Simulation summary

1. BaTiAs2O8 (P-3): PBEsol lowest Γ-point phonon frequency excluding acoustic modes (imaginary reported as negative) 64.73 cm⁻¹, direction-averaged optical dielectric constant 4.047, long-wavelength refractive index n∞ averaged over polarisation directions 2.012, linear birefringence (e-ray index minus o-ray index) -0.076
2. Na2CuAsTe4 (I-42m): PBEsol average volume per atom 32.8 A^3/atom
3. ordered Ti0.25Hf0.25Zr0.5 (No. 123): PBEsol mean density of states in a window of roughly ±0.2 eV centred on EF 1.571 states/eV per atom, mean Fermi velocity ⟨vF⟩ 3.775 10⁵ m/s, unscreened plasma energy averaged over polarisation directions 6.103 eV, intraband plasma frequency ωp (E ∥ ab) 6.141 eV, ωp ∥ c 6.026 eV, bulk resistivity × MFP, directional mean 5.949 10⁻¹⁶ Ω m²
4. FrCdCl3 (Pm-3m): r2SCAN+SOC average volume per atom 29.5 A^3/atom
5. HgZn3Te4 (Cm): Stillinger-Weber (force field) average volume per atom 29.6 A^3/atom
6. ordered InP0.5As0.5 (No. 156), +2.4% biaxial strain in (0001), no Poisson relaxation: r²SCAN mean distance to the closest neighbouring atom 2.623 Å, distance from phosphorus to the closest atom in its first coordination shell 2.590 Å, maximum distance from P to its first-shell neighbors 2.631 Å
7. Ba2LaTaO6 (barium lanthanum tantalum oxide) (No. 12), at 2.5 GPa: PBEsol lowest Γ-point phonon frequency excluding acoustic modes (imaginary reported as negative) 68.60 cm⁻¹
8. BaBe2PAs (I4mm): TM average volume per atom 18.4 A^3/atom
9. ZnBe2MgSeS3 (No. 8): r²SCAN ρ_calc 3.205 g/cm3, mean distance to the closest neighbouring atom 2.223 Å, lattice parameter a 7.352 Å, unit-cell edge length b 7.403 Å, lattice parameter c 5.385 Å, β (conventional cell) 90.28 °
10. SnHg2SiAs4 (No. 82): HISS calculated minimum direct energy gap 0.448 eV, hole effective mass (harmonic mean over directions) 0.075 m_0
11. In2GaAl2N5 (indium gallium aluminum nitride) (No. 119): PBEsol transverse sound velocity vt of the polycrystalline aggregate 3.809 km s⁻¹, Debye temperature ΘD from the average sound velocity 545.4 K
12. Cu2Rb2OSe (No. 38): PBEsol formation enthalpy -0.74 eV atom⁻¹
13. SnHgAgCuS4 (No. 82), +2.25% isotropic strain within the (001) plane: BEEF-vdW strain-induced change in total energy 3.371 meV per atom, average in-plane stress (σxx + σyy)/2 (tensile > 0) 0.996 GPa
14. HgAg2Cl2Br2 (No. 5), under +2.25% shear between [001] and [010]: HSE06 calculated minimum direct energy gap 2.553 eV
15. CaBaTi2O6 (calcium barium titanium oxide) (No. 38): LDA (remark: without LO-TO splitting) highest phonon wavenumber at q = 0 (without LO–TO splitting) 801 cm⁻¹
16. Ta2Si (tantalum silicide) (No. 140): r2SCAN-L mean density of states in a window of roughly ±0.2 eV centred on EF 0.542 states/eV per atom